First-principles data

Crystal  Space group  Theory  Result
AuSCl5  No. 14  r2SCAN+rVV10 shifted to the HSE06 gap  energy at which direct absorption first reaches 1 per micrometre 2.94 eV; calculated absorption threshold measured from the band-gap energy 0.05 eV; energy at which direct absorption first reaches 10 per micrometre 3.08 eV; direct absorption coefficient at 589 nm 0.00 per μm; ideal solar conversion efficiency of a 0.5 micron thick PV cell without phonon-assisted absorption 5.2 %
Yb5Si3  No. 193  DFT-r2SCAN  Yb 5d electron count per atom (filled states) 1.7; Yb 5d-band center vs. E_F (occupied states) -2.53 eV; Yb 4f electron count per atom (filled states) 13.6; Yb 4f-band center vs. E_F (occupied states) -0.67 eV; Si 3p electron count per atom (filled states) 3.0; Si 3p-band center vs. E_F (occupied states) -1.61 eV
HfZr3C2Se2  P3m1  DFT-r2SCAN  imaginary part of the interband dielectric function at 0.5 eV 39; imaginary part of the interband dielectric function at 0.75 eV 33; imaginary part of the interband dielectric function at 1 eV 33; imaginary part of the interband dielectric function at 1.25 eV 28; imaginary part of the interband dielectric function at 1.5 eV 22; imaginary part of the interband dielectric function at 2 eV 11
Y6Bi3SbTe2  No. 12  r2SCAN+rVV10  K_0 64 GPa
Ag3Fe(CN)6  P-31m  DFT-r2SCAN  EFG tensor eigenvalue V_zz for Ag -25.5 ×10²¹ V/m²; asymmetry parameter η of the Ag EFG tensor 0.09; EFG tensor eigenvalue V_zz for Fe 11.3 ×10²¹ V/m²; asymmetry parameter η of the Fe EFG tensor 0.58; EFG tensor eigenvalue V_zz for C -5.63 ×10²¹ V/m²; asymmetry parameter η of the C EFG tensor 0.01
Ba3TeSe2  P-3m1  r2SCAN+rVV10  elastic shear modulus 21.7 GPa; Young's modulus (Y) 54.6 GPa; Poisson's ratio ν 0.26; crystallographic density D_x 5.04 g/cc; bulk modulus B 37.6 GPa; universal anisotropy index (5G_V/G_R + K_V/K_R − 6) 1.2
Cs4ZnP2  No. 166  r2SCAN+rVV10 shifted to the HSE06 gap  refractive index extrapolated to infinite wavelength 2.26; ε_∞ 5.10; refractive index at 589 nm 2.66; long-wavelength Δn 0.271; 589 nm birefringence 0.463; energy at which direct absorption first reaches 1 per micrometre 2.23 eV
Ho2UN4  No. 55  DFT-r2SCAN  m*_DOS (electrons) 5.2 m_e; effective density of states at the conduction band edge at 300 K 3e+20 cm⁻³; energy separation between the two lowest conduction bands 0.00 eV; effective hole mass 1.3 m_e; density-of-states mass m_d* for holes 1.3 m_e; effective valence band density of states (300 K) 3.9e+19 cm⁻³
LiYbPb  No. 187  DFT-r2SCAN  Drude plasma energy ħΩ_p 1.28 eV; rms band velocity at the Fermi level 0.99 ×10⁵ m/s; interconnect figure of merit ρλ 49.5 ×10⁻¹⁶ Ω m²; lowest free-carrier plasma energy 1.00 eV; maximum plasma frequency 1.40 eV; product of bulk resistivity and mean free path (ρ_0λ) along the optimal axis 40.3 ×10⁻¹⁶ Ω m²
Mo(PO4)F  C2/m  r2SCAN+U  band gap pressure coefficient 28.4 meV/GPa; calculated volume deformation potential of the band gap a_V -1.74 eV; calculated derivative of the smallest direct gap with respect to ln V -1.18 eV; log-log slope of magnetic moment versus volume 0.00; bulk modulus B 61.4 GPa
B2 ScRu  -  DFT-r2SCAN  CIE 1976 lightness 68; CIELAB a* (+ red, − green) -9; colour coordinate b* -3; CIELAB chroma C* 9
Ti2CrPt2CuAl2  No. 115  DFT-r2SCAN  unsigned quadrupole coupling constant (QCC) of Cr 4.83 MHz; Cr NQR frequency ν_NQR (highest line) 2.42 MHz; EFG tensor eigenvalue V_zz for Al -0.92 ×10²¹ V/m²; asymmetry parameter η of the Al EFG tensor 0.65; unsigned quadrupole coupling constant (QCC) of Al 3.27 MHz; Al NQR frequency ν_NQR (highest line) 0.918 MHz